We ran HSEsol on Co3PtNi2 in #156 and found that its magnetic moment is 1.35 μB/atom. When Mo2AlNi in #65 is calculated with r2SCAN+rVV10, the magnetic moment is 0.10 μB/atom. We ran TM on rhombohedral BiFeO3 in R3c (-0.5% uniaxial strain along [0001]) and found that its magnetic moment is 0.00 μB/atom. In the lab, BiFeO3 (perovskite) shows a saturation moment per atom of 0.01 μB (in a saturating field, 5 K, weak ferromagnetism of canted antiferromagnet, epitaxial film, SQUID magnetometry). We ran DFT-LDA on Fe2Co2PtNi in P4/mmm and found that its magnetic moment is 1.67 μB/atom. When MnZnS2 in #115 is calculated with MGGAC, the magnetic moment is 0.00 μB/atom. We ran r2SCAN meta-GGA on TiCu in #51 (remark: doubtful: it relaxed to a cell whose proportions differ from the given one's by over 8%) and found that its magnetic moment is 0.42 μB/atom. When TaV2N3 in P4/mmm (on the lattice of TaNb2N3) is calculated with WC, the magnetic moment is 0.09 μB/atom. We ran AM05 on TaRuO4 in #65 and found that its magnetic moment is 0.00 μB/atom.